Calculations on bis(ethylcyclopentadienyl)ruthenium adsorbed on a full inhibitor layer of 1-hexene (bound by BuCHCH2 → C6H11* + ½ H2; 2.7 per nm²) on Cu (111), bare (surface cell area 1.48 nm²) with transition-state theory on rev-vdW-DF2//r2SCAN+rVV10 (remark: not checked against measurements; with estimated vibrations) yield an Arrhenius activation energy of molecular desorption at 250 °C of 0.66 eV, a lg(k_des/s⁻¹), molecular desorption, T = 150 °C of 10.4, a lg(k_des/s⁻¹), molecular desorption, T = 250 °C of 11.9 and a lg(k_des/s⁻¹), molecular desorption, T = 350 °C of 12.9. Calculations on the reaction Ru(tmm)(CO)3 → Ru(tmm)(CO)2* + CO (Ru(tmm)(CO)3 = tricarbonyl(trimethylenemethane)ruthenium) at a full inhibitor layer of butanethiol (bound by BuSH + F* → C4H9S* + HF; 4.2 per nm²) on fluorine-functionalized amorphous HfO₂ at a coverage of 6.7 F/nm² (1.19 nm² surface unit cell, gas-phase pressure of 10 Pa) with transition-state theory on optB88-vdW//r2SCAN+rVV10 (remark: not checked against measurements; a higher saddle may lie on the way; a surface atom is drawn up, over an unknown barrier; an unconfirmed saddle; one patch of a glass that a learned potential made; the slab has a lower form; with estimated vibrations) yield a log10 of the surface reaction rate constant relative to the adsorbed state, k in s⁻¹, T = 250 °C of -16.1. With transition-state theory on r2SCAN+rVV10, we obtain for the reaction O-[C10H23Si]* + Ru(EtCp)2 → O-Ru(EtCp)* + [C10H23Si]EtCp (Ru(EtCp)2 = bis(ethylcyclopentadienyl)ruthenium) at a full inhibitor layer of (dimethylamino)dimethyl(octyl)silane (bound by SiMe2(nOct)(NMe2) + H* → SiC10H23* + C2H7N; 2.8 per nm²), less one molecule per cell, on a-SiO₂ (4.1 OH/nm²) (1.45 nm² surface unit cell, gas-phase pressure of 10 Pa) (remark: not checked against measurements; from a constrained structure, not a true saddle; one patch of a glass that a learned potential made; the final products' energy is unknown; the reference layer relaxed to a lower form; the slab has a lower form; with estimated vibrations) a lg(r_net / s⁻¹) per site, competing pathways excluded, T = 150 °C of -60.5, a lg(r_net / s⁻¹) per site, competing pathways excluded, T = 250 °C of -49.6 and a lg(r_net / s⁻¹) per site, competing pathways excluded, T = 350 °C of -42.2. Calculations on tricarbonyl(trimethylenemethane)ruthenium adsorbed on a full inhibitor layer of butanal (bound by butanal → C4H7O* + ½ H2; 4.0 per nm²), less one molecule per cell, on W (110), bare (1.48 nm² surface unit cell, gas-phase pressure of 10 Pa) with transition-state theory on optB88-vdW//r2SCAN+rVV10 (remark: not checked against measurements; it binds more strongly between the inhibitors; with estimated vibrations) yield a base-10 logarithm of the equilibrium fractional coverage of the intact adsorbate at 250 °C, without reactions of -4.2. With RPBE//r2SCAN+rVV10, we obtain for the reaction C2H5S* + H2 → C2H6S + H* at a full inhibitor layer of diethyl sulfide (bound by Et2S → C2H5S* + C2H5*; 2.5 per nm²) on bare Ru(0001) (1.57 nm² cell) (remark: r2SCAN+rVV10 missed its lab check on layers' densities and losses; the reference surface relaxed to a lower form) a saddle-point energy relative to the isolated reactants of 1.25 eV, an energy of the adsorbed products relative to the separated reactants of 1.20 eV, an energy of the separated products relative to the separated reactants of 0.49 eV and an energy required to desorb the gaseous product of -0.71 eV. With r2SCAN+rVV10, we obtain for the reaction C4H7O2* + H2 → nPrCOOH + H* at a full inhibitor layer of butanoic acid (bound by nPrCOOH + OH* → C4H7O2* + H2O; 4.5 per nm²) on a-Al₂O₃ (7.2 OH/nm²) (surface cell area 1.11 nm²) (remark: one patch of a glass that a learned potential made; the reference surface relaxed to a lower form; the slab has a lower form) an interatomic distance across the newly formed H–Al bond in the relaxed product of 1.70 Å. Calculations on the reaction O-[C3H9Si]* + MoCl5 → O-MoCl4* + [C3H9Si]Cl at a full inhibitor layer of (dimethylamino)trimethylsilane (bound by SiMe3(NMe2) + H* → SiC3H9* + C2H7N; 3.4 per nm²) on OH- and H-passivated Si(100)-(2×1) with one of each on every dimer and the OH groups lined up on a single side of the row (surface cell area 1.18 nm²) with HSE06-D3(BJ)//r2SCAN+rVV10 (remark: not checked against measurements; an electron may have moved between the precursor and the surface; from a constrained structure, not a true saddle; its electronic state is in doubt) yield an E_a from the adsorbed state of 4.52 eV. With transition-state theory on rev-vdW-DF2//r2SCAN+rVV10, we obtain for the reaction Mo(cht)(CO)3 → Mo(cht)(CO)2* + CO* (and then CO leaves to the gas; Mo(cht)(CO)3 = tricarbonyl(cycloheptatriene)molybdenum) at a full inhibitor layer of ethanol (bound by EtOH → C2H5O* + ½ H2; 6.7 per nm²), less one molecule per cell, on pristine (100) surface of TiN (1.78 nm² surface unit cell, gas-phase pressure of 10 Pa) (remark: not checked against measurements; with estimated vibrations) an Arrhenius activation energy for product desorption into the gas phase at 250 °C of 0.64 eV and a log10 of the desorption rate constant of the gaseous product in s⁻¹ at 250 °C of 9.7.